[transition-state theory on optB88-vdW//r2SCAN+rVV10] amorphous HfO2 surface with an OH density of 6.7 nm⁻², reaction O-[C3H9Si]* + Hf(OiPr)4 → O-Hf(OiPr)3* + [C3H9Si]OiPr (Hf(OiPr)4 = tetraisopropoxohafnium) at a full inhibitor layer of (dimethylamino)trimethylsilane (bound by SiMe3(NMe2) + H* → SiC3H9* + C2H7N; 2.5 per nm²), less one molecule per cell,, 1.19 nm² cell, gas at 10 Pa (remark: not checked against measurements; an upper limit; one patch of a glass that a learned potential made; with estimated vibrations): log10 of the net rate per site in s⁻¹ at 150 °C, ignoring competing reactions = 4.1, log10 of the net rate per site in s⁻¹ at 250 °C, ignoring competing reactions = 4.1, log10 of the net rate per site in s⁻¹ at 350 °C, ignoring competing reactions = 4.0